First-principles data

MgZn3O4 (Pm), N_O center (site 4 of 4), 12.5% N | hybrid DFT (HSE06) | theoretical gap between filled and empty levels: 1.054 eV | net spin moment of the cell: 1 μB | largest spin moment on one atom: 0.518 μB